Simulation summary

Q: What does LAK on r2SCAN geometries give for an O atom (bonded to 1 In, 1 Ga and 1 Zn; 3.11 Å from the defect) at an O vacancy holding one H (charge -1; as H on metal; the missing O was bonded to 2 Ga and 1 Zn; nearest metals Ga at 1.8 Å, Ga at 1.9 Å, Zn at 2.4 Å, Zn at 3.1 Å and Zn at 3.3 Å) in amorphous InGaZnO4 of low density (5.24 g/cm³) (remark: such values missed their lab check; a learned potential made the glass; metals trap two of the electrons, and in HSE06 such forms are almost never as stable as charge +1)?
A: The ¹⁷O C_Q is 4.63 MHz.